Computed values

An O atom (bonded to 2 Ga and 1 Zn; 3.16 Å from the defect) at interstitial H (charge -1; as a hydroxyl; nearest metals Zn at 2.4 Å, Zn at 2.5 Å, Ga at 2.6 Å, Zn at 2.7 Å and Ga at 2.9 Å) in amorphous Ga-Zn oxide (Ga:Zn = 1:1) was studied in r2SCAN meta-GGA (remark: such values missed their lab check; a learned potential made the glass; metals trap two of the electrons; the sign means little, as η is near 1), where its quadrupole coupling C_Q of ¹⁷O equals -5.56 MHz and its field-gradient asymmetry η equals 0.91.
Within LAK on r²SCAN geometries, an O atom (bonded to 1 In, 1 Ga and 1 Zn; 3.91 Å from the defect) at an O vacancy holding one H (charge -1; as H on metal; the missing O was bonded to 2 Ga and 2 Zn; nearest metals Ga at 1.6 Å, Zn at 1.7 Å, Zn at 2.0 Å, Ga at 2.5 Å and Zn at 3.4 Å) in a-InGaZnO4 obtained at a quenching rate of 3 K ps⁻¹ (remark: such values missed their lab check; a learned potential made the glass; it may ionize in a larger cell; metals trap two of the electrons, and in HSE06 such forms are almost never as stable as charge +1) is found to have a quadrupole coupling C_Q of ¹⁷O of 4.61 MHz.